First-principles data

the NO adsorbate on ruthenium (0001) with ethylbenzene preadsorbed at an areal density of 1.3 nm⁻² (1.59 nm² cell, PhEt: ethylbenzene) was studied in RPBE//rev-vdW-DF2 (remark: the same calculation in rev-vdW-DF2 missed its lab check on clean surfaces; the clean surface's cell may differ in width), where its adsorption energy penalty vs. the clean surface (positive = weaker binding) equals 0.14 eV.

An In atom (bonded to 4 O at 2.01 to 2.10 Å) in amorphous InGaZnO4 of low density (4.75 g/cm³) (defect-free, quenched sample 2) was studied in r²SCAN (remark: such values missed their lab check, which had only other elements; a learned potential made the glass), where its ¹¹⁵In C_Q equals -115 MHz and its quadrupolar asymmetry parameter η$_Q$ equals 0.31.

Within GGA-PBEsol, SrAl$_2$Si$_2$ (P$\bar{3}$m1, no. 164) (r2SCAN-relaxed structure) is found to have a ⟨v$_F$⟩ of 5.15 ×10⁵ m/s.

the aqueous reaction CH3C(O)OOH + H15FSi10 (SMILES F[Si]12[SiH2][SiH]3[SiH2][SiH]([SiH2][SiH]([SiH2]3)[SiH2]1)[SiH2]2) → CH3COOH + H15FOSi10 (SMILES F[Si]12O[SiH2][SiH]3[SiH2][SiH]([SiH2][SiH]([SiH2]3)[SiH2]1)[SiH2]2) (1 M undissociated species in pure water, implicit solvent only) was studied in LC-ωPBE-D3(BJ)/SMD//B3LYP-D4 (remark: checked against only a few measurements), where its free-energy change ΔG from reactants to products at 25 °C equals -492.8 kJ mol⁻¹.

Within HSE06 (partly with r2SCAN force constants) + T-matrix and Boltzmann transport, an interstitial fluorine atom in zinc-blende GaP (q = -1, without phonon-carrier scattering) (remark: the same calculation in r2SCAN missed its lab check on dopants that give free carriers; the defect's scattering is probably a little low) is found to have a lattice contribution to the thermal conductivity at 300 K with 1 × 10¹⁷ defects per cm³ of 113 W/m-K, a κ$_{lat}$(300 K) at a defect concentration of 1×10¹⁸ cm⁻³ of 109 W/m-K, a lattice thermal conductivity κ$_l$ (300 K, 1e19 defects/cm³) of 88.8 W/m-K, a lattice contribution to the thermal conductivity at 300 K with 1 × 10²⁰ defects per cm³ of 50.4 W/m-K and a lattice thermal conductivity κ$_L$ (300 K, 1e21 defects/cm³) of 22.4 W/m-K.

Within r2SCAN+rVV10, the band of the O-H stretch of weakly hydrogen-bonded OH bonded to Si (one mode per cell) at the reacting site after the step O-MoCl4* + H2O → O-MoCl3(OH)* + HCl (earlier: MoCl5 binds at O-H and loses Cl as HCl) on α-cristobalite SiO$_2$(101) with a single-silanol density of 4.9 nm⁻² (A$_{cell}$ = 1.6 nm²) (remark: the product may have lower forms) is found to have a mean internuclear distance r of the bonds taking part in the stretch of 0.973 angstrom, a longitudinal Cartesian force constant between the bonded atoms of 43.5 eV/Å² and a H-bond length d(H···Cl) of 2.23 angstrom.

gaseous CoOI2 (name: diiodooxocobalt) was studied in ωB97M-V//ωB97X-D3(BJ) (remark: not checked against measurements; a ground state's spin is unsure; not a one-electron transition, so may not be a spectrum's first strong band; probably a little low, as the bonds to iodine come out too short), where its VEA equals 3.56 eV.

A free-standing (111) slab, 0.67 nm thick, of Ta (Im$\bar{3}$m, no. 229) (7-atomic-layer-thick film) was studied in PBEsol + non-self-consistent spin-orbit coupling on rescaled r2SCAN geometries (remark: functionals differ widely on its moments), where its DOS at E$_F$ equals 1.14 states/(eV atom).

Within transition-state theory on rev-vdW-DF2//r2SCAN+rVV10, the etch step (*Si)3Si(CH3) + HF(g) + HF(g) → (*Si)2SiF(CH3) + *SiH + HF(g) (HF breaking the Si-Si back bond, with a second HF as the proton's relay) on fully CH$_3$-capped Si(111) (1:1 ratio of CH$_3$ to top-layer Si) (1.15 nm² slab model) (remark: r2SCAN+rVV10 missed its lab check on barriers) is found to have a log10 of the rate constant in s⁻¹ for passage from the adsorbed state through the TS at 25 °C of -19.1, a log10 of the rate constant in s⁻¹ for passage from the adsorbed state through the TS at 250 °C of -6.9 and a log10 of the rate constant in s⁻¹ for passage from the adsorbed state through the TS at 600 °C of -0.5.

the gas-phase reaction NH2Br → NHBr + H was studied in PBE0-D3(BJ) (remark: not checked against measurements), where its bond dissociation enthalpy at 298 K equals 375.8 kJ mol⁻¹ and its reaction entropy ΔS$_r$ (298 K, 1 bar) equals 115 J/(mol K).

the bimolecular oxidative-addition reaction between RhCl₃(g) and HI(g) producing RhHCl₃I(g) was studied in r2SCAN-D4 on a saddle from the learned potential OrbMol-v2 (remark: not checked against measurements; DFT didn't confirm this saddle; a ground state's spin is unsure), where its transition-state electronic energy relative to the separated reactants (triplet path) equals -61.3 kJ/mol.

A Zn atom (bonded to 4 O; 2.77 Å from the defect) at interstitial H (charge -1; as a hydroxyl; nearest metals Zn at 2.3 Å, Ga at 2.5 Å, Ga at 2.5 Å, Zn at 2.6 Å and Zn at 2.8 Å) in amorphous 2:1:2 indium-gallium-zinc oxide was studied in r²SCAN (remark: not checked against measurements; a learned potential made the glass; metals trap two of the electrons, and in HSE06 such forms are almost never as stable as charge +1; without the cell's charged background, about 0.2 eV higher per unit of positive charge; with the core hole its sign may differ), where its initial-state chemical shift of the Zn 1s binding energy from its mean in the defect-free film equals 0.05 eV and its initial-state ΔBE(Zn 1s) vs. the same atom without the defect equals 0.11 eV.

Within HSE06 ΔSCF on r2SCAN+rVV10 geometries, a C atom (in C6H20N4Ta; bonded to 3 H and N; one of 6 alike) of the adsorbed product of the step N-Ta(NMe2)4* + NH3 → N-Ta(NH2)(NMe2)3* + HNMe2 (earlier: Ta(NMe2)5 binds at N-H and loses NMe2 as HNMe2) on β-Si$_3$N$_4$(0001) slab terminated by 6.0 NH$_2$ and 6.0 NH per square nanometer of surface (at a coverage of 0.67/nm²) (remark: not checked against measurements; the product may have lower forms) is found to have a core-level C 1s binding-energy shift (relative to C bonded to 3 H and N in gaseous Ta(NMe2)5) of -0.85 eV.

the Ruddlesden-Popper form of Sr$_5$Ti$_4$O$_{13}$ ((001) film at +3% biaxial strain, space group Cmc21) was studied in r2SCAN+rVV10 (remark: not checked against measurements), where its effective CN of Ti atoms equals 5.4, its Δr$_{max}$(Ti) from the ideal site equals 0.19 angstrom and its Δr$_{max}$(O) from the ideal site equals 0.15 angstrom.

Within rev-vdW-DF2//r2SCAN+rVV10, COS-adsorbed hydroxylated m-HfO$_2$ ($\bar{1}$11) surface, 2.3 bridging and 2.3 terminal OH groups/nm² (molecular adsorption, coverage 0.76 nm⁻²) (remark: not checked against measurements; at best metastable, as a reacted form is lower in r2SCAN+rVV10) is found to have an E$_{ads}$ (negative for stable adsorption) of -0.48 eV.

An ordered monolayer of the thiol C6H6S (R-SH → RS* + H*, R = phenyl, H* on a surface anion) on bare (111) surface of Cu$_2$O was studied in optB88-vdW on rev-vdW-DF2 geometries (remark: this kind of calculation missed its lab check; a non-stoichiometric surface may be more stable; at one density or more, the molecules pull a cation off the surface, and may etch it; at one density or more, includes a rearrangement of the surface), where its molecular surface concentration (3.23 or 4.84, whichever has the lower energy per molecule) equals 3.23 molecules/nm².

Within harmonic transition-state theory on optB88-vdW//rev-vdW-DF2, C–C bond cleavage (C2* → 2 C*) on the Si-terminated (10$\bar{1}$2) surface of NbSi$_2$ (remark: the same calculation in rev-vdW-DF2 missed its lab check on barriers; the saddle has no imaginary mode on a rigid slab) is found to have a log10(k$_f$/s⁻¹) at 200 °C of -1.0, a log10(k$_f$/s⁻¹) at 300 °C of 1.4, a log10(k$_f$/s⁻¹) at 400 °C of 3.1 and a base-10 logarithm of the per-site reverse rate constant in s⁻¹ at 300 °C and unit coverages of 3.1.

Within HSE06 ΔSCF on r2SCAN geometries, an In atom (neighbours O at 2.06, 2.18, 2.21, 2.34 and 2.52 Å; H at 1.76 Å; nearest metal Ga at 3.25 Å; 1.76 Å from the defect) at interstitial H (charge -1; as H on metal; nearest metals In at 1.8 Å, In at 2.2 Å, Ga at 2.3 Å, In at 2.6 Å and Ga at 3.5 Å) in amorphous In-Ga oxide (In:Ga = 2:1) (remark: not checked against measurements; a learned potential made the glass; usually not the lowest form at this charge; without the cell's charged background, about 0.2 eV higher per unit of positive charge) is found to have a ΔE$_B$(In 3d) with respect to the pristine-film In average of -0.09 eV.

Within detailed balance with unit sticking on r2SCAN+rVV10//rev-vdW-DF2, W(CO)$_6$ adsorbed on Si-terminated t-WSi$_2$(112) (remark: the same calculation in rev-vdW-DF2 missed its lab check on binding energies) is found to have a desorption rate constant at 200 °C, log10(k/s⁻¹) of 8.9, a desorption rate constant at 300 °C, log10(k/s⁻¹) of 10.5 and a desorption rate constant at 400 °C, log10(k/s⁻¹) of 11.6.

Within r2SCAN-D4//ωB97X-D3(BJ), the gas-phase dissociative ionization e⁻ + SiH(NsBu2) → Si(NsBu2)⁺ + H + 2 e⁻ (remark: not checked against measurements) is found to have a thermodynamic threshold energy at 0 K of 8.97 eV.

Within r2SCAN + spin-orbit coupling + Boltzmann transport with a constant mean free path, YPd$_2$Si (Pnma, no. 62) (r2SCAN-relaxed structure, c < b < a) (remark: the same calculation in r2SCAN missed its lab check; so anisotropic that a polycrystal's value can lie far from the mean) is found to have an apparent carrier concentration from the magnitude of the mean Hall coefficient at 295 K of 1.93 ×10²² cm⁻³ and a Hall-effect mobility at 295 K per nm of carrier mean free path of 1.07 cm2/V·s.

Within HSE06 on r2SCAN geometries, a Zn atom (bonded to 4 O; 3.31 Å from the defect) at interstitial H (charge -1; as H on metal; nearest metals Zn at 1.7 Å, Zn at 1.7 Å, Zn at 1.8 Å, In at 2.9 Å and Zn at 3.3 Å) in amorphous 5:1:6 indium-gallium-zinc oxide (remark: such values missed their lab check; a learned potential made the glass; usually not the lowest form at this charge; includes a lasting rearrangement of the glass) is found to have a ⁶⁷Zn NQCC (C_Q) of 18.7 MHz.

Within r²SCAN, sulfur trapped by the aluminum vacancy in TiAl (P4/mmm, no. 123) (remark: not checked against measurements; run without spin, though r2SCAN would give the crystal moments) is found to have a log10 of the vacancy-to-host-atom ratio at which half of the sulfur is trapped at 100 °C of -45.5, a log10 of the vacancy-to-host-atom ratio at which half of the sulfur is trapped at 400 °C of -26.0 and a log10 of the vacancy-to-host-atom ratio at which half of the sulfur is trapped at 800 °C of -17.0.

Interstitial In in α-Al2O3 (R-3c) (in the lowest form on its migration path) was studied in HSE (remark: a rival form or path lies close; not checked against measurements), where its minimum principal component of the elastic dipole tensor, charge state +1, Fermi level at the valence band maximum (positive for expansion) equals 37.4 eV, its elastic dipole tensor, middle principal component, q = +1, E$_F$ at VBM, positive if the defect expands the lattice equals 41.9 eV and its maximum principal elastic dipole, charge +1, E$_F$ − E$_{VBM}$ = 0 (positive for expansion) equals 56.1 eV.